We ran TM on a slab cut parallel to the (001) plane of Sr$_{2}$TcO$_{4}$ (about 13 Å thick) and found that its WF is 2.00 eV.
We ran HSE06 on the monoclinic RuNi$_{4}$Al$_{5}$(100) surface [C2/m] (5.9 Å film) and found that its WF is 4.27 eV.
When a slab cut parallel to the (0001) plane of Pt$_{2}$Cu (about 13 Å thick, with Pd for the outermost Pt) is calculated with HSE06, the WF is 5.23 eV.
When the (100) surface of BaAu2SnSb [I-4m2] (9.4 Å film) is calculated with MGGAC, the WF is 3.76 eV.